Simulation summary

We ran r²SCAN on Co8AlB3 (P422) and found that its DOS within ~0.4 eV of E<sub>F</sub> is 0.715 states/eV per atom, its spin polarization near E<sub>F</sub> is -64.39 %, its maximum atom-resolved spin moment is 1.455 μ_B and its mixing energy relative to Co<sub>2</sub>B and Co<sub>2</sub>Al in the I4/mcm structure is 51.51 meV atom⁻¹.